Calculated properties

1. triclinic C14H18N12NiO8 (P-1): r²SCAN+rVV10 closest O–H contact distance 0.97 Å, closest C–H contact distance 1.08 Å, closest C–O contact distance 1.25 Å, distance between nearest nitrogen atoms 1.31 Å, closest C–N contact distance 1.33 Å, closest Ni–O contact distance 2.04 Å
2. SrBi2SnO6 (R3): DFT-r2SCAN closest Sn–O contact distance 2.06 Å, closest Bi–O contact distance 2.24 Å, closest Sr–O contact distance 2.40 Å
3. C6H4BrCu2N5 (Cc): r²SCAN+rVV10 closest C–H contact distance 1.08 Å, distance between nearest nitrogen atoms 1.32 Å, closest C–N contact distance 1.34 Å, distance between nearest carbon atoms 1.38 Å, closest Cu–N contact distance 1.89 Å, closest Cu–Br contact distance 2.54 Å
4. rhombohedral intermetallic Ni3Au2Al2 (R-3m): DFT-r2SCAN closest Ni–Al contact distance 2.37 Å, closest Ni–Au contact distance 2.60 Å
5. monoclinic strontium europium rhenium oxide (Sr2EuReO6) (C2/m): DFT-r2SCAN closest Re–O contact distance 1.94 Å, closest Eu–O contact distance 2.32 Å, closest Sr–O contact distance 2.53 Å
6. tetragonal ordered In0.5Al0.5Sb (I-42d): r²SCAN+rVV10 closest Al–Sb contact distance 2.67 Å, closest In–Sb contact distance 2.82 Å
7. cubic intermetallic AgZn2 (Fd-3m): DFT-r2SCAN distance between nearest zinc atoms 2.51 Å, closest Ag–Zn contact distance 2.95 Å
8. monoclinic potassium lead thorium telluride (K2PbTh2Te6) (C2/m): r²SCAN+rVV10 closest Th–Te contact distance 3.13 Å, closest Pb–Te contact distance 3.26 Å, closest K–Te contact distance 3.50 Å
9. monoclinic K6O3Cl (P2_1/m): r²SCAN+rVV10 closest K–O contact distance 2.53 Å, closest K–Cl contact distance 3.16 Å
10. tetragonal calcium ruthenium antimonide (CaRu2Sb2) (I4/mmm): DFT-r2SCAN closest Ru–Sb contact distance 2.56 Å, closest Ca–Sb contact distance 3.46 Å
11. K3Pa2PuSe6 (C2/m): r²SCAN+rVV10 closest Pa–Se contact distance 2.91 Å, closest Pu–Se contact distance 2.97 Å, closest K–Se contact distance 3.23 Å
12. ScCoPdZn (F-43m): DFT-r2SCAN closest Co–Zn contact distance 2.68 Å, closest Sc–Co contact distance 2.68 Å, closest Sc–Pd contact distance 2.68 Å